Calculated properties

At the r2SCAN level, LiAgVO4 (space group Imma) (remark: the magnetic order is undecided) shows a magnetic moment per atom of 0.1 Bohr magnetons per atom.
According to r²SCAN+U, NiAl3O6 (space group P1) has a magnetic moment per atom of 0.1 Bohr magnetons per atom.
According to r2SCAN, MnRu (space group Pm-3m) has a magnetic moment per atom of 1.6 Bohr magnetons per atom.
According to r2SCAN, Mn2HfAl (space group Fm-3m) has a magnetic moment per atom of 1.3 Bohr magnetons per atom.